First-principles data

| formula | symmetry | experimental value | theory | result |
|---|---|---|---|---|
| K5H4Br | R-3m, no. 166 | - | r2SCAN+rVV10 | m_e* 0.66 m0 |
| LiGd4CuO8 | Cmmm | - | r2SCAN | m_e* 1.50 m0 |
| Ac2CdCl8 | C2/m, no. 12 | - | r2SCAN+rVV10 shifted to the HSE06 gap | energy at which direct absorption first reaches 1 per micrometre 5.19 eV; calculated offset of the absorption onset above the band gap 0.10 eV; energy at which direct absorption first reaches 10 per micrometre 6.07 eV; coefficient of direct absorption for 589 nm light 0.00 per μm; limiting efficiency of a 0.5-micrometre-thick solar cell based on the direct absorption spectrum 0.0 % |
| Na3Ce2(CO3)4F | P63/mmc | refractive index 1.728 (single crystal, at 589 nm, in the basal plane), refractive index 1.542 (single crystal, at 589 nm, along c) | r2SCAN+U shifted to the HSE06 gap | index of refraction at 589 nm for light polarized perpendicular to the c-axis 1.69; refractive index at 589 nm for light polarized along c 1.54 |
| silicon dioxide | Ia-3d, no. 230 | - | r2SCAN | valence-band separation E_v1 − E_v2 0.00 eV |
| La2CuPtO6 | C2/m, no. 12 | - | r2SCAN+U | largest magnetic moment from the spin density integrated over an atomic sphere 0.68 μB |
| Ti3V2As3 | P6_3/mcm, no. 193 | - | r2SCAN | intraband plasma frequency 2.54 eV; √⟨v_F²⟩ 2.41 ×10⁵ m/s; ρλ 20.4 ×10⁻¹⁶ Ω m²; minimum plasma frequency 2.15 eV; largest principal plasma frequency 3.17 eV; resistivity × MFP along the best axis 13.5 ×10⁻¹⁶ Ω m² |
| RhPd2In4 | I4/mmm, no. 139 | - | r2SCAN | average Bader volume of Rh 19.7 Å³; average Bader volume of Pd 19.4 Å³; average Bader volume of In 18.8 Å³ |
| PtHBr | Ama2, no. 40 | - | r2SCAN+rVV10 | electron mass parallel to the c-axis 0.68 m0; electron effective mass along the a axis 0.87 m0; effective mass of electrons along the crystallographic b axis 3.1 m0 |
| Ca2Ag3Al | Fmmm, no. 69 | - | r2SCAN | E_form -0.25 eV/atom |
| TiNiRhGe | I-4m2 | - | r2SCAN | Ti 3d PDOS at E_F (states/eV/Ti atom) 0.24; Ni 3d PDOS at E_F (states/eV/Ni atom) 0.15; Rh 4d PDOS at E_F (states/eV/Rh atom) 0.084; Ge 4s PDOS at E_F (states/eV/Ge atom) 0.002; Ge 4p PDOS at E_F (states/eV/Ge atom) 0.070 |
| NiPdCuGa | I-4m2, no. 119 | - | r2SCAN | elastic tensor component C11 237 GPa; elastic tensor component C12 143 GPa; elastic tensor component C13 162 GPa; elastic tensor component C33 218 GPa; elastic tensor component C44 89.0 GPa; elastic tensor component C66 79.3 GPa |